Computed values

the reaction CH3CH(CH3)OH* → CH3CH(CH3)O* + H* on Ru(0001) precovered with 2.0 CH2CHCHCH2 per nm², 1.02 nm² cell by harmonic transition-state theory on RPBE//rev-vdW-DF2 (remark: may be too fast, as any rise to the separated fragments isn't counted; the reactant is unbound in this method, so this means little) => 200 °C forward rate constant, log10(k/s⁻¹) 7.4, 300 °C forward rate constant, log10(k/s⁻¹) 8.4, 400 °C forward rate constant, log10(k/s⁻¹) 9.1
decomposition of adsorbed SiHCl3 to adsorbed SiHCl2 and adsorbed Cl on silicon-terminated tetragonal MoSi2(112) with 8.1 preadsorbed chlorine atoms per square nanometer, 1.24 nm² of surface per periodic cell by harmonic transition-state theory on optB88-vdW//rev-vdW-DF2 (remark: the same calculation in rev-vdW-DF2 missed its lab check on clean surfaces' barriers; the surface itself rearranges; the layer has a lower arrangement that the search missed; the layer rearranges into a higher form than its reference, and a lower one may exist; may include a further rebuilding of the surface) => 200 °C forward rate constant, log10(k/s⁻¹) -17.6, 300 °C forward rate constant, log10(k/s⁻¹) -12.4, 400 °C forward rate constant, log10(k/s⁻¹) -8.8
the reaction (CH3)3CNH2* → CH3C(CH2)(CH3)NH2* + H* on Ir(111) precovered with 1.9 (Cp) per nm², 1.61 nm² cell by harmonic transition-state theory on rev-vdW-DF2 (remark: this method missed its lab check on clean surfaces' barriers; the layer has a lower arrangement that the search missed; may be too fast, as any rise to the separated fragments isn't counted) => 200 °C forward rate constant, log10(k/s⁻¹) 4.2, 300 °C forward rate constant, log10(k/s⁻¹) 5.6, 400 °C forward rate constant, log10(k/s⁻¹) 6.6
reaction RhCp(CO)2* → Rh(CO)2* + (Cp)* on Rh(211) precovered with 11.2 H per nm², 1.78 nm² of surface per periodic cell by harmonic transition-state theory on RPBE//rev-vdW-DF2 (remark: an adsorbate's ring lies on the surface, and has nearly left its metal; only an estimate, as no saddle converged; may be too fast, as any rise to the separated fragments isn't counted) => 200 °C forward rate constant, log10(k/s⁻¹) 8.1, 300 °C forward rate constant, log10(k/s⁻¹) 9.0, 400 °C forward rate constant, log10(k/s⁻¹) 9.6
reaction Al(CH3)3Cl(a) + Cu(a) → Al(CH3)2Cl(a) + Cu(CH3)(a) on Al/Cu-terminated (001) η2-CuAl (axis setting b < c < a) by harmonic transition-state theory on optB88-vdW//rev-vdW-DF2 (remark: the same calculation in rev-vdW-DF2 missed its lab check on barriers) => log10 of the forward rate constant in site⁻¹ s⁻¹ at 200 °C and unit coverages 6.8, log10 of the forward rate constant in site⁻¹ s⁻¹ at 300 °C and unit coverages 8.1, log10 of the forward rate constant in site⁻¹ s⁻¹ at 400 °C and unit coverages 8.9, log10 of the backward rate constant in site⁻¹ s⁻¹ at 300 °C and unit coverages 2.5
surface step MoCl5* + Si* → MoCl4* + SiCl* on an Mo(321) slab carrying 5.4 preadsorbed Si atoms per nm², 1.11 nm² of surface per periodic cell by harmonic transition-state theory on rev-vdW-DF2 (remark: this method missed its lab check on clean surfaces' barriers; an adsorbed state may be short-lived; it may split as it lands; a lower minimum lies just before the saddle; may be too fast, as any rise to the separated fragments isn't counted) => log10 of the forward rate constant in site⁻¹ s⁻¹ at 200 °C and unit coverages 12.7, log10 of the forward rate constant in site⁻¹ s⁻¹ at 300 °C and unit coverages 12.6, log10 of the forward rate constant in site⁻¹ s⁻¹ at 400 °C and unit coverages 12.6
SiH3CH3* decomposition to SiH2CH3* + H* over Ni/Si-terminated NiSi(111) with 2.6 atoms/nm² of predeposited silicon, 1.16 nm² of surface per periodic cell by harmonic transition-state theory on r2SCAN+rVV10//rev-vdW-DF2 (remark: the same calculation in rev-vdW-DF2 missed its lab check on clean surfaces' barriers) => 200 °C forward rate constant, log10(k/s⁻¹) 8.5, 300 °C forward rate constant, log10(k/s⁻¹) 8.9, 400 °C forward rate constant, log10(k/s⁻¹) 9.2, log10 of the backward rate constant in site⁻¹ s⁻¹ at 300 °C and unit coverages 2.1, log10 of the reactive uptake coefficient per gas-surface collision at T = 300 °C -3.2
the reaction Al(C2H5)* → Al* + C2H5* on Al/Ru-terminated RuAl(110) by harmonic transition-state theory on rev-vdW-DF2 (remark: this method missed its lab check on barriers) => 200 °C forward rate constant, log10(k/s⁻¹) 3.6, 300 °C forward rate constant, log10(k/s⁻¹) 5.1, 400 °C forward rate constant, log10(k/s⁻¹) 6.1, log10 of the backward rate constant in site⁻¹ s⁻¹ at 300 °C and unit coverages 7.1
elementary step CH3CH(CH3)NCC* → CH3CH(CH3)N* + C2* on CoSi2(110) with mixed Co/Si termination by harmonic transition-state theory on RPBE//rev-vdW-DF2 => 200 °C forward rate constant, log10(k/s⁻¹) 8.1, 300 °C forward rate constant, log10(k/s⁻¹) 9.0, 400 °C forward rate constant, log10(k/s⁻¹) 9.7, log10 of the backward rate constant in site⁻¹ s⁻¹ at 300 °C and unit coverages 3.5